Computed values

AlN(10-10) passivated with one NH$_2$ group on every outermost Al and one H atom on every outermost N, band of the C-H stretch of CH2 bonded to C and N (the 2nd highest in wavenumber of 3 such; one mode per cell) at the reacting site after the step N-H* + Hf(NEtMe)4 → N-Hf(NEtMe)3* + HNEtMe, 0.9 nm² cell; r2SCAN+rVV10 (remark: the product may have lower forms); mean length of the stretching bonds 1.101 Å
a-SiO$_2$ terminated by OH at an areal density of 4.1 nm⁻², band of the symmetric Si-Cl stretch of Cl bonded to Si (mixed with the skeletal bend at SiH bonded to two Cl and O; one mode per cell) at the reacting site after the step O-H* + SiHCl3 → O-SiHCl2* + HCl, 1.5 nm² cell; r2SCAN+rVV10 (remark: one small patch, and a learned potential made the glass; the product may have lower forms); mean length of the stretching bonds 2.050 Å; Cartesian force constant between the bond's two atoms (along the bond) 14.3 eV/Å²
Si(001)-(2×1) surface terminated with hydrogen except at the reaction site, band of the antisymmetric Ge-H stretch of GeH3 bonded to Ge (2 modes per cell) at the reacting site before the step GeH3* → GeH* + H2(g) (at the two atoms of one dimer (Ge-GeH3 and Ge-H)), 2.4 nm² cell; DFT (PBEsol); mean length of the stretching bonds 1.536 Å
β-Si3N4(0001) with 6.0 NH2 and 6.0 NH per nm², band of the C-H stretch of CH3 bonded to N (the lower in wavenumber of 2 such; 2 modes per cell) at the reacting site after the step N-H* + SiMe2(NMe2)2 → N-SiMe2(NMe2)* + HNMe2, 1.5 nm² cell; r2SCAN+rVV10 (remark: the product may have lower forms); mean length of the stretching bonds 1.103 Å; Cartesian force constant between the bond's two atoms (along the bond) 26.8 eV/Å²
hydroxyl-covered (0001) face of alpha-Al$_2$O$_3$ with 15.3 bridged OH groups/nm², band of the Al-O stretch of OH bonded to two Al and Hf (mixed with the skeletal bend at Al bonded to six O; motion of the slab's own bonds; one mode per cell) at the reacting site after the step O-H* + HfI4 → O-HfI3* + HI, 1.4 nm² cell; r2SCAN+rVV10 (remark: the product may have lower forms); mean length of the stretching bonds 1.861 Å; Cartesian force constant between the bond's two atoms (along the bond) 6.8 eV/Å²
Ge(100)-(2×1)-H phase with all dimers doubly occupied as H–Ge–Ge–H, band of the Hf-N stretch of N bonded to two C and Hf (mixed with the rock of CH3 bonded to C; the higher in wavenumber of 2 such; one mode per cell) at the reacting site after the step Ge-H* + Hf(NEtMe)4 → Ge-Hf(NEtMe)3* + HNEtMe, 1.3 nm² cell; rev-vdW-DF2 (remark: the product may have lower forms); mean length of the stretching bonds 2.019 Å